Computed values

Crystal  Symmetry  Case  Theory  Result
tetragonal Ag5Nb  P4/mmm  keeping the ZrAg5 lattice  DFT-r2SCAN  electronic density of states near the Fermi level (within about 0.2 eV) 0.512 states/eV per atom
C6H10N2O4  Ibam  at 4.5 GPa  r2SCAN+D3(BJ)  lowest zone-center optical phonon frequency (negative if imaginary) 85.92 cm-1